| Crystal | Symmetry | Case | Functional | Remark | Result |
|---|---|---|---|---|---|
| rutile SnO2 | P42/mnm | Sb on Sn's site, charge +1, no free-carrier scattering, 1e20 defects/cm³ | PBEsol (partly with r2SCAN force constants) + T-matrix and Boltzmann transport | the same calculation in r2SCAN missed its lab check on dopants that give free carriers; the defect's scattering is probably a little low | mode-averaged phonon-defect scattering rate at ν = 1.5 THz 0.075 ns⁻¹; mode-averaged phonon-defect scattering rate at ν = 2 THz 0.31 ns⁻¹; mode-averaged phonon-defect scattering rate at ν = 3 THz 4.9 ns⁻¹; mode-averaged phonon-defect scattering rate at ν = 4 THz 7.0 ns⁻¹; mode-averaged phonon-defect scattering rate at ν = 6 THz 17 ns⁻¹; mode-averaged phonon-defect scattering rate at ν = 8 THz 30 ns⁻¹ |
| 3C-SiC | F-43m, no. 216 | Ca incorporated on the Si sublattice (Ca_Si), charge -1, 1 unpaired electron, no free-carrier scattering, 1e20 defects/cm³ | r2SCAN + T-matrix and Boltzmann transport | this method missed its lab check on dopants that give free carriers; the defect's scattering is probably a little low; leaves out scattering by the defect's spin or reorientation; may not be converged in the phonon mesh | κ_lat(200 K) 314 W/(m K); κ_lat(400 K) 174 W/(m K); κ_lat(600 K) 124 W/(m K) |
| N monomer on monolayer MoS2 | - | - | HSE06//r2SCAN+rVV10 | the same calculation in r2SCAN+rVV10 missed its lab check on barriers; the adatom is metastable, as it's lower once it enters or rearranges the surface | ΔE_hop, easy direction 1.226 eV |
| the aqueous cleavage of the Sn-O bond of Sn(OH)2F-OSn(OH)3 (a cluster model of SnO2) by OH⁻ | - | 3 further explicit waters, etchant at 1 mol/L, hydrolysis | PBE0-D3(BJ)/SMD//B3LYP-D4 | this method missed its lab check; the change with temperature is unreliable; the metal has fewer neighbors than in many solids, so may react far more easily than its film; the metal may hold too few waters; ωB97M-V's barriers on metals are below measured ones; forms with a further bridge, which can be much lower, were left out | log10 of the per-bond transition state theory rate in s⁻¹ at 80 °C in 1 M etchant 6.4 |
| polar orthorhombic (Pca21) Hf0.5Zr0.5O2 | - | (001) film at -3% biaxial strain, one quasi-random Hf16Zr16O64 cell, single domain, axis 1 the long one and 3 along the polarization as counted from fluorite | r2SCAN+rVV10 | not checked against measurements | stiffness tensor element c44 99 GPa; stiffness tensor element c55 113 GPa; stiffness tensor element c66 163 GPa |
| sphalerite-type AlN with 8.33% Be occupancy of the cation sites and 8.33% O occupancy of the anion sites | - | stress-free, one quasi-random Al44Be4N44O4 cell | r2SCAN+rVV10 | - | average Bader charge of Al 2.50 e; average Bader charge of Be 1.74 e; average Bader charge of N -2.49 e; average Bader charge of O -1.76 e |
| Si(100)-(2×1), with one Cl on each dimer atom | - | etch step (*Si)2(*SiCl)Si• + SF6(g) → (*Si)2(*SiCl)SiF + SF5(g) (the dangling bond taking F from SF6), 1.18 nm² cell | transition-state theory on r2SCAN+rVV10 | this method missed its lab check on barriers; semilocal DFT tends to lower or remove radicals' barriers | log10 of the forward rate per vacant site (s⁻¹) from the gas at a reactant partial pressure of 1 Torr and 25 °C 1.2; log10 of the forward rate per vacant site (s⁻¹) from the gas at a reactant partial pressure of 1 Torr and 250 °C 2.2; log10 of the forward rate per vacant site (s⁻¹) from the gas at a reactant partial pressure of 1 Torr and 600 °C 3.0; log10 of the rate constant in s⁻¹ for reaction from the adsorbed state at 25 °C 8.3; log10 of the rate constant in s⁻¹ for reaction from the adsorbed state at 250 °C 10.5 |
| aqueous [VOCl(OH)(H2O)2] | - | distorted trigonal bipyramidal, doublet | B3LYP-D4/C-PCM with no outer waters | - | d(V–Cl) 2.334 Å; d(V–O_oxo) 1.595 Å; d(V–OH) 1.863 Å; shortest bond distance between vanadium and an aqua ligand 2.075 Å; greatest vanadium–oxygen bond length to an aqua ligand 2.085 Å |
| amorphous SiO2 surface bearing 4.1 OH groups per nm² | - | reaction O-SiH2(NHtBu)* + H2O → O-SiH2(OH)* + tBuNH2 (co-reactant's ligand exchange; following O-H* + SiH2(NHtBu)2 → O-SiH2(NHtBu)* + tBuNH2; the grafted Si is bonded to one O of the surface), 1.45 nm² cell | ωB97M-V//r2SCAN+rVV10 | r2SCAN+rVV10 missed its lab check on barriers; a higher saddle may lie on the way; one patch of a glass that a learned potential made; the by-product is still bonded | energy barrier of the reverse surface reaction, from adsorbed products 0.25 eV |
| electron attachment to an isolated Rh(PF3)2 molecule with dissociation into neutral Rh(PF3) and the PF3⁻ anion | - | - | ωB97M-V//ωB97X-D3(BJ) | not checked against measurements | minimum energy thermochemically required for the reaction at 0 K 1.65 eV |
| single Rh_Al defect 4.7 Å beneath the Al-terminated (001) surface of θ-CuAl2 | - | - | RPBE on rescaled rev-vdW-DF2 geometries | the same calculation in rev-vdW-DF2 missed its lab check on pure metals | substitution energy of Rh for Al relative to bulk Rh and bulk Al -0.89 eV |
| the gas-phase dissociative ionization e⁻ + SnMe(NH2)3 → SnMe(NH2)2⁺ + NH2 + 2 e⁻ | - | - | ωB97M-V//ωB97X-D3(BJ) | not checked against measurements | minimum energy thermochemically required for the reaction at 0 K 9.46 eV |
| the Σ11 (332)[1-10] symmetric tilt grain boundary in bcc W | - | - | r²SCAN | - | shortest W-W contact 2.57 Å |
| CsCl-type LuHg | - | - | RPBE + Boltzmann transport with electron-phonon scattering | the same calculation in r2SCAN missed its lab check on Hall coefficients for a constant mean free path | normal Hall coefficient at 295 K (low field, negative for n-type conduction) 1.06 ×10⁻¹⁰ m³/C; phonon-limited Hall mobility μH at 295 K 5.6 cm²/(V s) |
| Hf0.5Zr0.5O2:Sn (Pca2₁, Sn on 12.5% of cation sites) | - | stress-free, one quasi-random Hf14Zr14Sn4O64 cell | r2SCAN+rVV10 | - | average Born effective charge of Sn 4.56 e; average Born effective charge of Hf 5.22 e; average Born effective charge of Zr 5.31 e; average Born effective charge of O -2.59 e |
| gas-phase dissociative ionization e⁻ + SbMe2(NCO) → SbMe(NCO)⁺ + CH3 + 2 e⁻ | - | - | PBE0-D3(BJ)//ωB97X-D3(BJ) | not checked against measurements | minimum energy thermochemically required for the reaction at 0 K 10.24 eV |